When Zr$_8$N$_3$O$_2$ (space group C2/m) is calculated with GAM, the mean density of states in a window of roughly ±0.4 eV centred on E$_F$ is 0.514 states/eV per atom.

We ran r²SCAN+SOC on Sr$_3$Ag$_9$Zn$_2$ (space group Immm) and found that its mean density of states in a window of roughly ±0.4 eV centred on E$_F$ is 0.367 states/eV per atom.

We ran DFT-HSE06 on substitutional Cu on the W site (Cu$_{W}$) in ReO3-type tungsten trioxide (25% Cu doping) and found that its computed widest DOS gap near the Fermi level E$_F$ is 2.057 eV. When undoped WO3 (phase not stated) is measured, the band gap is 2.8 eV (orthorhombic).

We ran WC on MnAgAl$_2$ (110) (space group P4/mmm) (9.8 Å thick layer) (remark: doubtful: it includes the strain energy of another functional's geometry) and found that its surface energy per unit area is 1.7 J/m2.

We ran DFT-PBEsol on substitutional Cd on the In site (Cd$_{In}$) in NiCu$_2$In (space group P4/mmm) (1 in every 8 substituted) and found that its ΔE$_{sub}$ is 0.3 eV.

We ran DFT-HSE06 on Pt$_4$MgGa$_5$ (space group Cm) and found that its V/N is 17 A^3/atom.

When a (101)-oriented surface of europium oxybromide (EuOBr) (space group P4/nmm) (10.6 Å thick layer) is calculated with DFT-HSE06 (remark: doubtful), the electron affinity is 3.1 eV.

When a sheet of ditungsten trinitride (W$_2$N$_3$) is calculated with DFT (LDA), the vacuum work function is 7.2 eV.